First-principles data

tetragonal HfTi<sub>2</sub>NbN<sub>4</sub> in P4mm was studied in r²SCAN, where its lattice parameter a equals 3.093 angstrom and its unit cell dimension c equals 8.715 angstrom.
Ge substituting for Ga (next to 6 Cr, 4 Ga and 4 Mn) in Cr3MnGa2 in P4mm (1 in 8) was studied in PBEsol, where its density of states within about 0.4 eV of the Fermi energy equals 0.797 states/eV per atom.
Within r²SCAN, chromium substituting for iron (CrFe) in hexagonal NaFeH<sub>3</sub> in P6<sub>3</sub>/mmc (on 1 of 6 sublattice sites) is found to have a lattice parameter a of 5.073 angstrom, a unit cell dimension c of 4.654 angstrom, a mean distance between the dopant and its 6 nearest neighbours of 1.818 angstrom and a change in average atomic volume of 2.247 %.
orthorhombic V<sub>2</sub>FeCoPtNi<sub>3</sub> in Imm2 was studied in PBEsol, where its magnetic moment per atom equals 0.71 μ_B/atom.
V substituting for U in Cs2UO4 in I4/mmm (1 in 5) was studied in PBEsol+U, where its total magnetization of the cell equals 0.947 Bohr magnetons and its largest local magnetic moment (spin contribution) equals 0.097 Bohr magnetons.
Within SOGGA, the (010) facet of monoclinic In<sub>2</sub>Al<sub>3</sub>P<sub>3</sub>As<sub>2</sub> in Cm (d<sub>slab</sub> = 8.1 Å) is found to have an ionization potential (IP) of 5.33 eV.
Within PBEsol, indium substituting for palladium (InPd) in cubic SrPdP in P2<sub>1</sub>3 (on 1 of 8 sublattice sites) is found to have a ΔE<sub>sub</sub> of 1.81 eV.
Within r²SCAN+rVV10, Hf substituting for Zr (site 2 of 2) in Y4Zr3O12 in P-1 (1 in 6) (remark: doubtful: it includes the strain energy of another functional's geometry) is found to have a ΔE<sub>sub</sub> of -0.15 eV.